Computed values

Formula	Space group	System	Method	Result
TiAl3	I4/mmm	-	mBEEF	density of states within about 0.4 eV of the Fermi level 0.367 states/eV per atom
Sc6Rh5Ge	Immm	(001) surface, 20.5 Å film	DFT-PBEsol	work function 3.81 eV
NiAgCu$_{5}$	I4mm	(100) slab, 3.9 Å thick film	DFT (r2SCAN)	density of states within about 0.2 eV of the Fermi level 0.396 states/eV per atom; spin polarisation near the Fermi level -14.20 %; largest spin moment on one atom 0.886 μB
In$_{3}$GaP$_{2}$Sb$_{2}$	R3m	neutral indium vacancy defect (next to 4 P), 32-atom supercell, referenced to the pure elements	MACE-MPA-0 (machine-learned potential)	defect formation energy 2.62 eV